Formula  observed  Theory  Remark  Result
PrCd(110) [Pm-3m]/NaF(100) [Fm-3m] contact  -  r²SCAN+rVV10 with HSE06 band edges  this method failed a lab check: a barrier's change between two metals on one substrate; 4f levels left out  Φ_Bn 1.80 eV; Φ_Bp 7.03 eV
a-Ta0.6Al0.4O1.8N0.2 on top of GaN  -  r²SCAN with hybrid band edges  a learned potential made the glass; this method failed a lab check: barrier for electrons  conduction band offset (Ta0.6Al0.4O1.8N0.2 relative to GaN) 1.33 eV
TaC(100) [Fm-3m]/In2O3(100) [Ia-3] contact  -  r²SCAN+rVV10 with HSE06 band edges  this method failed a lab check: a barrier's change between two metals on one substrate  Φ_Bn -0.111 eV; Φ_Bp 2.71 eV
TaO2(100) [P42/mnm]/CuAlTe2(110) [I-42d] contact  -  r²SCAN+rVV10 with HSE06 band edges  this method failed a lab check: a barrier's change between two metals on one substrate  Φ_Bn 1.45 eV; Φ_Bp 0.656 eV
WSi2N4 monolayer/TaS2  -  r²SCAN+rVV10 with HSE06 band edges  this method failed a lab check: a barrier's change between two contacts, against spectra  Φ_Bn 2.37 eV; Φ_Bp 0.324 eV
Zr(10-10) [P63/mmc]/LaBO3(101) [Pnma] contact  -  r²SCAN+rVV10 with HSE06 band edges  this method failed a lab check: a barrier's change between two metals on one substrate  Φ_Bn 1.75 eV; Φ_Bp 4.99 eV
TiN on GaP(001)  -  r²SCAN with HSE06 band edges  this method failed a lab check: a barrier's change between two contacts on one III–V crystal; this method failed a lab check: a barrier's change between two nitrides or other such compounds on Si or Ge  Φ_Bn 1.14 eV; Φ_Bp 1.09 eV
Hf(0001) on HfO2(101) (tetragonal zirconia structure)  Hf on HfO2: Schottky barrier for electrons 2.15 eV (passive film grown on the metal, in electrolyte, internal photoemission)  r²SCAN+rVV10 with HSE06 band edges  -  Φ_Bn 1.38 eV